DFT results

- Si0.5Ge0.5(100)-(2×1), with one H on each dimer atom, recoil ejection of GeH from the surface, kick 50° from the outward normal at a random open azimuth to the group GeH as a whole, which has 2 Ge-Ge and 1 Ge-Si bonds to the surface and whose Ge lies 1.45 Å below the highest atom, 1.22 nm² cell at 0 K, one trajectory after a recoil of 9.039 eV: r²SCAN molecular dynamics magnetic moment within the GeH's atomic spheres (at 18.22 fs) 0.00 μB, magnetic moment within the GeH's atomic spheres (at 35.04 fs) 0.00 μB, magnetic moment within the GeH's atomic spheres (at 57.9 fs) 0.03 μB, magnetic moment within the GeH's atomic spheres (at 86.99 fs) 0.25 μB, magnetic moment within the GeH's atomic spheres (at 119.75 fs) 0.22 μB, magnetic moment within the GeH's atomic spheres (at 160.01 fs) 0.28 μB